## magnesium substituting for gallium together with added hydrogen near the amorphous Al2O3/amorphous InGaZnO4 interface, 2.3 angstroms inside the InGaZnO4 (amorphous) from interface 1
r2SCAN results
remark: one site in one model; includes a wider rearrangement of the stack; not checked against measurements
E_b(H) at constant q = +1 (vs. free H atom, E_b > 0 means bound): 3.97 eV
energy released on binding a free H atom, with the Fermi level at the valence-band maximum of amorphous InGaZnO4: 4.80 eV

## defect complex of an oxygen vacancy and an added hydrogen atom near the a-Al2O3/a-InGa3Zn2O8 heterointerface, 4.9 angstroms inside the InGa3Zn2O8 (amorphous) from interface 1
HSE06 results
remark: one site in one model; a lower structure may be missing; the passivant doesn't stay bonded at the defect; not checked against measurements
E_b(H) at constant q = +2 (vs. free H atom, E_b > 0 means bound): 2.42 eV